Calculated properties

Within DFT (r2SCAN), Ba5Ir6O18 (space group Im-3) is found to have a maximum local magnetic moment of 0.54 μ_B, a volume magnetization μ_0M of 0.00 T, a magnitude of the spin polarisation of the Fermi-level density of states of 0.00 % and a ferromagnetic stabilization energy relative to the lowest competing magnetic order of -5 meV per magnetic atom.

MnPt5 (space group P4/mmm) was studied in DFT (r2SCAN), where its maximum local magnetic moment equals 4.09 μ_B, its volume magnetization μ_0M equals 0.00 T, its magnitude of the spin polarisation of the Fermi-level density of states equals 0.00 % and its ferromagnetic stabilization energy relative to the lowest competing magnetic order equals -21 meV per magnetic atom.

Within r²SCAN+rVV10, Sr5Bi3 (space group P63/mcm) is found to have a maximum local magnetic moment of 0.06 μ_B, a volume magnetization μ_0M of 0.04 T and a magnitude of the spin polarisation of the Fermi-level density of states of 27 %.

Within DFT (r2SCAN), La2Fe2Co15 (space group R-3m) is found to have a maximum local magnetic moment of 2.94 μ_B, a volume magnetization μ_0M of 1.41 T, a magnitude of the spin polarisation of the Fermi-level density of states of 58 % and a ferromagnetic stabilization energy relative to the lowest competing magnetic order of 118 meV per magnetic atom.